Calculated properties

LAK on r2SCAN geometries run on amorphous form of Ga₂O₃, O atom (bonded to 3 Ga; 2.81 Å from the defect) at an O vacancy holding two H (charge 0; as two H on metals; the missing O was bonded to 3 Ga; nearest metals Ga at 1.7 Å, Ga at 2.1 Å, Ga at 2.9 Å, Ga at 3.2 Å and Ga at 3.5 Å) (remark: such values missed their lab check; a learned potential made the glass) finished: C_Q(¹⁷O) = 5.58 MHz
LAK on r2SCAN geometries run on amorphous In-Ga mixed oxide with a molar In-to-Ga ratio of 1:2, O atom (bonded to 3 Ga; 3.44 Å from the defect) at an O vacancy (charge 0; the missing O was bonded to 1 In and 2 Ga; nearest metals In at 1.7 Å, Ga at 1.8 Å, Ga at 2.8 Å, Ga at 3.1 Å and In at 3.3 Å) (remark: such values missed their lab check; a learned potential made the glass; includes a lasting rearrangement of the glass) finished: C_Q(¹⁷O) = 5.71 MHz
r2SCAN run on melt-quenched amorphous InGaZnO₄ (quench rate 3 K/ps), O atom (bonded to 2 In and 1 Ga; 3.84 Å from the defect) at an O vacancy (charge +2; the missing O was bonded to 1 Ga and 2 Zn; nearest metals Zn at 2.1 Å, Ga at 2.1 Å, Zn at 2.9 Å, In at 2.9 Å and Ga at 3.1 Å) (remark: such values missed their lab check; a learned potential made the glass; includes a lasting rearrangement of the glass) finished: C_Q(¹⁷O) = 4.65 MHz, EFG asymmetry parameter η = 0.12
HSE06 on r2SCAN geometries run on amorphous Ga-Zn mixed oxide with a molar Ga-to-Zn ratio of 5:1, O atom (bonded to 3 Ga; 3.15 Å from the defect) at interstitial H (charge +1; as a hydroxyl; nearest metals Ga at 2.4 Å, Ga at 2.4 Å, Ga at 2.8 Å, Ga at 3.0 Å and Ga at 3.1 Å) (remark: such values missed their lab check; a learned potential made the glass) finished: C_Q(¹⁷O) = 4.96 MHz
r2SCAN run on amorphous In-Zn mixed oxide with a molar In-to-Zn ratio of 1:5, O atom (bonded to 1 In and 3 Zn; 3.43 Å from the defect) at an O vacancy with one H 2.2 Å away (charge -1; as H on metal; the missing O was bonded to 4 Zn; the metals nearest to the vacant site are Zn at 1.6 Å, Zn at 1.6 Å, Zn at 1.9 Å, Zn at 2.3 Å and Zn at 3.4 Å) (remark: such values missed their lab check; a learned potential made the glass; it may ionize in a larger cell; metals trap two of the electrons, and in HSE06 such forms are almost never as stable as charge +1) finished: C_Q(¹⁷O) = 1.68 MHz, EFG asymmetry parameter η = 0.74
r2SCAN run on amorphous In-Zn mixed oxide with a molar In-to-Zn ratio of 5:1, O atom (bonded to 4 In at 2.11 to 2.25 Å), defect-free, quenched sample 7 (remark: such values missed their lab check; a learned potential made the glass) finished: C_Q(¹⁷O) = 2.08 MHz, EFG asymmetry parameter η = 0.67
HSE06 on r2SCAN geometries run on amorphous In-Ga-Zn oxide (In:Ga:Zn = 3:2:1), O atom (bonded to 2 In and 1 Ga at 1.84 to 2.10 Å), defect-free, quenched sample 4 (remark: such values missed their lab check; a learned potential made the glass; the sign means little, as η is near 1) finished: C_Q(¹⁷O) = 4.69 MHz
HSE06 on r2SCAN geometries run on amorphous Ga-Zn oxide (Ga:Zn = 1:1), O atom (bonded to 1 Ga and 2 Zn; 2.99 Å from the defect) at interstitial H (charge -1; as a hydroxyl; nearest metals Ga at 2.3 Å, Zn at 2.4 Å, Zn at 2.6 Å, Zn at 2.7 Å and Zn at 2.9 Å) (remark: such values missed their lab check; a learned potential made the glass; metals trap two of the electrons; the sign means little, as η is near 1) finished: C_Q(¹⁷O) = -4.35 MHz
LAK on r2SCAN geometries run on amorphous In-Ga mixed oxide with a molar In-to-Ga ratio of 1:5, O atom (bonded to 3 Ga; 2.50 Å from the defect) at an O vacancy (charge 0; the missing O was bonded to 4 Ga; nearest metals Ga at 1.9 Å, Ga at 1.9 Å, Ga at 2.4 Å, Ga at 2.8 Å and Ga at 3.1 Å) (remark: such values missed their lab check; a learned potential made the glass; includes a lasting rearrangement of the glass) finished: C_Q(¹⁷O) = 4.86 MHz
HSE06 on r2SCAN geometries run on amorphous phase of In-Ga-Zn-O with 1:3:2 cation stoichiometry, O atom (bonded to 1 In, 1 Ga and 1 Zn at 1.86 to 2.13 Å), defect-free, quenched sample 6 (remark: such values missed their lab check; a learned potential made the glass; the sign means little, as η is near 1) finished: C_Q(¹⁷O) = 4.53 MHz
r2SCAN run on amorphous In-Ga-Zn oxide (In:Ga:Zn = 1:4:1), O atom (bonded to 1 In, 2 Ga and 1 Zn at 1.85 to 2.22 Å), defect-free, quenched sample 5 (remark: such values missed their lab check; a learned potential made the glass) finished: C_Q(¹⁷O) = 3.35 MHz, EFG asymmetry parameter η = 0.31
HSE06 on r2SCAN geometries run on amorphous In-Ga mixed oxide with a molar In-to-Ga ratio of 2:1, O atom (bonded to 1 In and 2 Ga; 3.20 Å from the defect) at an O vacancy holding one H (charge -1; as H on metal; the missing O was bonded to 1 In and 2 Ga; nearest metals In at 1.5 Å, Ga at 2.1 Å, Ga at 2.1 Å, In at 3.2 Å and Ga at 3.4 Å) (remark: such values missed their lab check; a learned potential made the glass; the structure isn't a minimum in HSE06; it may ionize in a larger cell; metals trap two of the electrons, and in HSE06 such forms are almost never as stable as charge +1) finished: C_Q(¹⁷O) = 5.55 MHz
r2SCAN run on amorphous In-Zn mixed oxide with a molar In-to-Zn ratio of 1:3, O atom (bonded to 3 Zn; 3.10 Å from the defect) at an O vacancy with one H 3.4 Å away (charge -1; as H on metal; the missing O was bonded to 4 Zn; the metals nearest to the vacant site are In at 1.8 Å, Zn at 1.9 Å, Zn at 1.9 Å, Zn at 2.7 Å and Zn at 3.1 Å) (remark: such values missed their lab check; a learned potential made the glass; it may ionize in a larger cell; metals trap two of the electrons, and in HSE06 such forms are almost never as stable as charge +1) finished: C_Q(¹⁷O) = 3.55 MHz, EFG asymmetry parameter η = 0.29
r2SCAN run on amorphous In-Zn oxide (In:Zn = 1:2), O atom (bonded to 1 In and 2 Zn; 2.98 Å from the defect) at interstitial H (charge -1; as H on metal; nearest metals Zn at 1.8 Å, In at 1.9 Å, In at 2.3 Å, Zn at 2.8 Å and Zn at 3.2 Å) (remark: such values missed their lab check; a learned potential made the glass; usually not the lowest form at this charge; includes a lasting rearrangement of the glass) finished: C_Q(¹⁷O) = 4.12 MHz, EFG asymmetry parameter η = 0.34
HSE06 on r2SCAN geometries run on amorphous phase of In-Ga-Zn-O with 5:1:6 cation stoichiometry, O atom (bonded to 1 In, 1 Ga and 1 Zn; 3.04 Å from the defect) at interstitial H (charge +1; as a hydroxyl; nearest metals Zn at 2.4 Å, Ga at 2.6 Å, Zn at 2.6 Å, Zn at 2.7 Å and In at 2.8 Å) (remark: such values missed their lab check; a learned potential made the glass) finished: C_Q(¹⁷O) = 5.01 MHz
HSE06 on r2SCAN geometries run on amorphous Ga-Zn mixed oxide with a molar Ga-to-Zn ratio of 1:5, O atom (bonded to 3 Zn; to 4 Zn without the defect; 3.80 Å from the defect) at an O vacancy (charge 0; the missing O was bonded to 4 Zn; nearest metals Zn at 1.5 Å, Zn at 1.8 Å, Zn at 1.9 Å, Zn at 2.5 Å and Zn at 3.3 Å) (remark: such values missed their lab check; a learned potential made the glass) finished: C_Q(¹⁷O) = -1.88 MHz